Simulation summary

* hydroxylated monoclinic HfO2(-111) slab carrying 2.3 terminal OH groups, 2.3 bridging OH groups and 2.3 H2O molecules per square nanometer of surface, F atom (bonded to Mo; accepting an H bond from O) of intact adsorbed MoF6, coverage 0.76 per nm²: r2SCAN on r2SCAN+rVV10 geometries (remark: a bond of the surface opens; less sure, as electrons probably drifted into a level that the hole pulls down) Bader atomic charge q(F) in the core-hole final state, hole charge counted 0.04 e, extra electrons in the adsorbate's Bader volumes with the core hole relative to the ground state (overestimate of charge transfer) 0.40